r2SCAN+rVV10 gives a surface Ga atom (bonded to 3 O, and to F of the adsorbate; 1.8 Å below the adsorbate-free surface's top heavy atom) beside reacted XeF2 (split into Xe (on Zn) and 2 × F (on Ga)) on clean amorphous InGaZnO₄ (0.86 nm⁻² coverage) (remark: one small patch, and a learned potential made the glass; other products may be lower) a d_min(Ga–O) of 1.80 angstrom, a largest bond length d(Ga–O) of 1.90 angstrom and a gallium–fluorine bond distance to the adsorbate of 1.76 angstrom.